First-principles data

r²SCAN predicts that Pt2PdIn (I-4m2) has an absorption cross section per particle volume (C_abs/V) for a small sphere immersed in water, 400 to 700 nm of 16 μm²/μm³ and an absorption cross section per particle volume (C_abs/V) for a small sphere immersed in water, 700 to 1350 nm of 4.6 μm²/μm³.

r²SCAN predicts that TlAcUO6 (P-31c) has an electron occupation of the 2p subshell per oxygen atom of 4.7 and a DOS-weighted average of E − E_VBM over occupied O 2p states of -1.73 eV.